First-principles data

1. SnReO3 in R-3, (0001) surface: r2SCAN+rVV10 ionization potential 3.98 eV
2. chalcopyrite GaAlAs2 in #122: HSEsol, of the electrons alone, at long wavelengths birefringence 0.002, refractive index 3.064
3. baddeleyite-type NbON in P21/c: DD-RSH-CAM with spin-orbit coupling calculated excess of the least direct gap over the band gap by DD-RSH-CAM 0.14 eV
4. Li2 N7 Y6 in #148: r2SCAN shear modulus 83 GPa, Young's modulus 209 GPa
5. Cu1 Y1 Zn4 in #187: PBEsol volume 15.7 Å³ per atom
6. Ge1 N2 Si2 in #36: r2SCAN energy of formation -0.71 eV per atom
7. Cu2 Ga1 P3 S3 Si2 Zn1 in #144: r2SCAN+rVV10 calculated band gap 0.99 eV
8. B1 Lu1 O3 in #190, gap: HSE06, wavelength: 589, thickness: 500: r2SCAN calculated Kane energy of the transition across the least direct gap 0.00 eV
9. LaGa2N3 in Cmc21: r2SCAN energy of formation -0.91 eV per atom
10. C6 Hf1 Sn1 in #186: r2SCAN (remark: without LO-TO splitting) top optical phonon 1966 cm⁻¹
11. ZnSn3O4 in Fm-3m: HSE06 net moment 0.00 μB per atom
12. As4 Hg1 Si2 Zn1 in #82: r2SCAN net moment 0.00 μB per atom
13. O8 W2 Zr1 in #163, wavelength: 213, thickness: 1000, diameter: 30, bias: 2, gap: HSE06, bands: semilocal: AMSET (on r2SCAN's bands) mobility of electrons in the photodiode 28.1 cm²/(V s), mobility of holes in the photodiode 1.8 cm²/(V s)
14. Lu2 O7 Sn2 in #74: HSE06 net moment 0.00 μB per atom
15. half-Heusler TaIrGe, gap: HSE06, wavelength: 365, period: 100, width: 30, height: 150: an index that was given by hand (remark: with an index that was given by hand) wire-grid extinction ratio at 365 nm 50.9 dB, wire-grid transmittance at 365 nm 57 %, film's refractive index n at 365 nm 4.22, film's extinction coefficient k at 365 nm 2.97
16. O1 Sn1 in #159: TASK calculated excess of the least direct gap over the band gap in TASK 0.00 eV